According to DFT (r2SCAN), Ba3Sr3Sn2Te8 (space group Pm) has a ΔE_mix vs. Pmm2 Ba3SnTe4 and Pmm2 Sr3SnTe4 of 15.87 meV per atom.